Simulation summary

At the DFT-r2SCAN level, V(Tl)^{0} (5-fold site) in O5Se2Tl2 (space group P1, #1) (27-atom supercell, referenced to the pure elements) shows a formation energy of 2.44 eV. At the DFT-PBEsol level, V(W)^{0} (site 2 of 3) in HfN2W3 (space group P4mm, #99) (24-atom supercell, referenced to the pure elements) shows a formation energy of 2.68 eV. According to MACE-MPA-0 (machine-learned potential), V(Ni)^{0} in LaNiPdSb2 (space group P4/nmm, #129) (30-atom supercell, referenced to the pure elements) has a formation energy of 0.60 eV. According to MACE-MPA-0 (machine-learned potential), V(Ta)^{0} (15-fold site) in Rh3Ta4 (space group P6/mmm, #191) (Rh-rich limit, 28-atom supercell) has a formation energy of 3.03 eV. According to BEEF-vdW, V(Hf)^{0} in HfMg3Pd4 (space group P4/mmm, #123) (32-atom supercell, referenced to the pure elements) has a formation energy of 1.80 eV. According to DFT-PBEsol, a neutral Ge-on-Sn antisite (site 3 of 3) in Sn3GeO8 (space group Cm) (36-atom cell, from the pure elements) has a formation energy of 0.18 eV. At the DFT-r2SCAN level, V(Sn)^{0} (site 2 of 4) in AuCu3Sn4 (space group P-3m1, #164) (48-atom supercell, referenced to the pure elements) shows a formation energy of 1.52 eV. At the r²SCAN+SOC level, V(Ag)^{0} (next to 2 Zn) in Ag5Ca2Zn2 (space group P4/mmm, #123) (36-atom supercell, referenced to the pure elements) (remark: doubtful: it includes the strain energy of another functional's geometry) shows a formation energy of 0.58 eV. At the BEEF-vdW level, V(La)^{0} in double perovskite La2LiO6Ru (40-atom supercell, referenced to the pure elements) (remark: not the ground state; doubtful: it includes the strain energy of another functional's geometry) shows a formation energy of 10.18 eV. According to DFT-r2SCAN, V(Ta)^{0} (next to 12 Ta and 2 Zn) in Ta8Zn (space group I4/mmm, #139) (Zn-rich limit, 27-atom supercell) has a formation energy of 3.18 eV. According to DFT (LDA), a neutral Li interstitial in HfSeH2 (space group R-3m) (32-atom cell, from the pure elements) (remark: doubtful: it includes the strain energy of another functional's geometry) has a formation energy of -1.55 eV. According to TM, Sb(P)^{0} in N2PSbTi4 (space group P-6m2, #187) (32-atom supercell, referenced to the pure elements) (remark: doubtful: it includes the strain energy of another functional's geometry) has a formation energy of 2.09 eV. According to DFT-r2SCAN, a neutral Ni vacancy (12-fold site) in CeNi9Si2 (space group I41/amd) (24-atom cell, from the pure elements) has a formation energy of 1.72 eV. At the DFT-HSE06 level, N(i)^{0} in CIn2Ni6 (space group P4/mmm, #123) (36-atom supercell, referenced to the pure elements) (remark: doubtful: it includes the strain energy of another functional's geometry) shows a formation energy of 2.05 eV. At the r²SCAN-L level, a neutral Y interstitial in YIrBi (space group P31m) (27-atom cell, from the pure elements) (remark: doubtful: it includes the strain energy of another functional's geometry) shows a formation energy of 2.21 eV. According to DFT (LDA), Li(i)^{0} in O9Pb3TiZr2 (space group P3m1, #156) (30-atom supercell, referenced to the pure elements) (remark: doubtful: it includes the strain energy of another functional's geometry) has a formation energy of -0.26 eV.